{"formula": "amorphous Si:H at 10 at.% H concentration (cell composition H12Si108)", "case": "reaction Si-Si + H2S → Si-SH + H-Si of one molecule with one Si-Si bond, representative site, bond length 2.41 Å, first shell of attacked Si: 4 Si, first shell of leaving Si: 4 Si at 90°, 107°, 118° to the bond", "xc": "transition-state theory on r²SCAN+rVV10", "remark": "not checked against measurements; a learned potential made the glass; some cells of the glass have a lower form; may be several orders of magnitude too high; no tunnelling or back reaction", "log10 of the reaction rate per bond in s⁻¹ at 25 °C, in equilibrium with the gas at 1 bar": -21.1}
{"formula": "a-GeSe2", "case": "reaction Se-Se + HBr → Se-Br + H-Se of one molecule with one Se-Se bond, at one 2.34 Å bond picked for a low transition state and for a low product, with the attacked Se bonded to 1 Se and 1 Ge, and the leaving Se to 1 Se and 1 Ge at an angle of 101° to the bond", "xc": "transition-state theory on r²SCAN+rVV10", "remark": "not checked against measurements; a learned potential made the glass; other bonds change too; may be several orders of magnitude too high; the highest of 2 saddles; counted from a lower form of the glass; no tunnelling or back reaction", "log10 of the reaction rate per bond in s⁻¹ at 25 °C, in equilibrium with the gas at 1 bar": -6.0}